Simulation summary

| Crystal | Space group | Method | K$_0$ [GPa] |
|---|---|---|---|
| Sc7GeS5 | Cmcm | r2SCAN | 100 |
| CrRh$_7$ | Fm$\bar{3}$m | r2SCAN | 258 |
| Sr$_3$Bi$_2$Se$_6$ | Cmcm | r2SCAN | 46 |
| PbTi$_2$O$_5$ | Pmmn | r2SCAN | 55 |
| MgAu$_5$ | P$\bar{6}$2m | r2SCAN | 134 |
| Pb2Cu4CdZnSe8 | P-42m | r2SCAN | 58 |
| Y$_6$CoTe$_2$ | Amm2 | r2SCAN | 57 |
| Zr$_2$Sb | I4/mmm | r2SCAN | 113 |
| Sr$_2$Zn$_2$In | C2/c | r2SCAN | 36 |
| Ti$_2$GeN | P6$_3$/mmc | PBEsol | 183 |
| Cu3Au-type TiZn$_3$ | - | r2SCAN | 112 |
| MgV$_2$O$_5$ | Cmcm | r2SCAN+rVV10 | 114 |
| Ta$_4$VGe$_3$ | I4/mcm | r2SCAN | 202 |
| ThFe$_2$SiC | Cmcm | r2SCAN+rVV10 | 148 |
| CaGd$_2$O$_4$ | Pnma | r2SCAN | 97 |
| YMoN$_2$ | P6$_3$/mmc | r2SCAN | 239 |
| SrYAgS3 | C2/m | r2SCAN | 64 |
| Cr$_3$Si$_4$ | I4/mmm | r2SCAN | 222 |
| CaThNb2O8 | C2 | r2SCAN | 126 |
| SrIn$_2$Te$_2$Se$_2$ | Cccm | r2SCAN+rVV10 | 28 |
| Sr$_2$Co$_3$O$_8$ | R$\bar{3}$m | r2SCAN | 137 |
| TiMoRe2 | Fm-3m | r2SCAN+rVV10 | 297 |
| BaAc$_5$Se$_8$ | I$\bar{4}$ | r2SCAN+rVV10 | 62 |
| Ti$_2$NiAl$_3$ | P6$_3$/mmc | r2SCAN | 133 |